{"compound": "CuF3", "space_group": "P6322, No. 182", "method": "DFT (r2SCAN)", "lowest ω_opt(Γ) (< 0 if imaginary) [1/cm]": 168.8}